Crystal & Symmetry & System & measured & Method & Result \\
\hline
tetragonal GeHfNb$_2$Zr & #139 & - & - & r2SCAN meta-GGA & formation energy -0.31 eV per atom \\
rhombohedral As$_2$ClKO$_3$ & #160 & - & - & r2SCAN+rVV10 & volume 18.9 Å³ per atom \\
CsLiCd3S4 & R3m & - & - & r2SCAN meta-GGA & density 4.34 g/cm³; energy above competing phases 42 meV/atom; cohesive energy 2.93 eV/atom \\
LaRuCdH6 & F-43m & - & - & r2SCAN meta-GGA & formation energy -0.33 eV per atom \\
orthorhombic Mo$_3$S$_4$ & #42 & ISPIN = 1 & Mo3S4 (R-3): density = 5.2 g/cm³ (X-ray density from lattice parameters) & r2SCAN meta-GGA & density 5.31 g/cm³; cohesive energy 4.81 eV/atom; states at Fermi level 0.29 per eV per atom \\
hexagonal Al$_3$GaNb$_2$Zr$_3$ & #193 & - & - & r2SCAN meta-GGA & spin polarisation of the current, negative for the minority spin 0.0 % \\
rhombohedral Mg$_4$PbSb$_2$Sr & #166 & ISPIN = 1 & - & r2SCAN meta-GGA & density 4.56 g/cm³; cohesive energy 2.72 eV/atom \\
tetragonal LiSe$_2$Tl & #115 & - & - & r2SCAN meta-GGA & density 5.64 g/cm³; energy above competing phases -14 meV/atom; cohesive energy 2.92 eV/atom \\
orthorhombic NaO$_8$Ta$_3$ & #72 & - & - & r2SCAN meta-GGA & net magnetic moment 0.00 μB per atom \\
monoclinic B$_7$Se$_3$ & #12 & start: r²SCAN & - & GW (G0W0 from r2SCAN) & theoretical band gap 2.55 eV \\
full-Heusler AuBiSr$_2$ & - & - & - & GGA-PBE & theoretical band gap 0.41 eV \\
rhombohedral Cl$_3$Li$_4$NbSe$_2$ & #160 & - & - & HSE06+D3 & theoretical least direct gap 1.82 eV; energy above competing phases 13 meV/atom \\